DFT results

At the r²SCAN+rVV10 level, the reaction O-Ta(NMe2)2(OH)2* + H2O → O-Ta(NMe2)(OH)3* + HNMe2 (co-reactant's ligand exchange; following O-H* + Ta(NMe2)5 → O-Ta(NMe2)4* + HNMe2 and then O-Ta(NMe2)4* + H2O → O-Ta(NMe2)3(OH)* + HNMe2 and then O-Ta(NMe2)3(OH)* + H2O → O-Ta(NMe2)2(OH)2* + HNMe2; the grafted Ta is bonded to one O and one OH of the surface) on low-cristobalite SiO₂(101) carrying 4.9 single (Q³) SiOH groups per 100 Å² (cell area 1.63 nm²) shows a lower bound on the imaginary frequency of the transition state of 236 1/cm.